DFT results

According to GGA-PBEsol, hexagonal Sr5Bi3 (space group #193) (uniaxially strained by +2.25% along [1-100]) has an electronic DOS in a window of about ±0.4 eV centered on the Fermi energy of 0.339 states/eV per atom, a strain-induced change in total energy of 3.610 meV atom⁻¹ and a uniaxial stress (+ tensile, − compressive) of 1.379 GPa.
According to revTPSS, cubic PdSe2 (space group #205) has an electronic DOS in a window of about ±0.4 eV centered on the Fermi energy of 0.571 states/eV per atom.
According to GGA-PBE, δ3-MoN (+1.5% isotropic strain within the (0001) plane) has an electronic DOS in a window of about ±0.4 eV centered on the Fermi energy of 0.395 states/eV per atom, a strain-induced change in total energy of 7.735 meV atom⁻¹ and a direction-averaged in-plane stress σip (positive for tension) of 8.324 GPa.
At the PW91 level, NbTa3O8 (space group Immm) shows an electronic DOS in a window of about ±0.4 eV centered on the Fermi energy of 0.421 states/eV per atom.
According to GGA-PBEsol, cubic CuAlCr4S8 (space group #216) (remark: doubtful) has an electronic DOS in a window of about ±0.4 eV centered on the Fermi energy of 0.136 states/eV per atom and a spin polarisation in the vicinity of the Fermi level of 27.92 %.
At the GGA-PBE level, orthorhombic Ti4Cr4CN7 (space group #38) shows an electronic DOS in a window of about ±0.4 eV centered on the Fermi energy of 0.382 states/eV per atom and a spin polarisation in the vicinity of the Fermi level of 6.46 %.
At the GFN1-xTB (tight binding) level, trigonal W3SnS5Se3 (space group #156) (remark: doubtful: it relaxed to a cell whose proportions differ from the given one's by over 8%) shows an electronic DOS in a window of about ±0.4 eV centered on the Fermi energy of 0.114 states/eV per atom.
At the revTPSS level, trigonal Co3V4Sn4 (space group #156) (at the lattice parameters of Co3Ni4Sn4) (remark: doubtful) shows an electronic DOS in a window of about ±0.4 eV centered on the Fermi energy of 0.951 states/eV per atom, a spin polarisation in the vicinity of the Fermi level of -19.13 % and a highest spin magnetic moment among all atomic sites of 1.165 μ_B.